## orthorhombic Al5Ga4 (Cmmm, no. 65)
r²SCAN results
C11: 103 GPa
C12: 65.2 GPa
C13: 45.3 GPa
C22: 107 GPa
C23: 55.1 GPa
C33: 123 GPa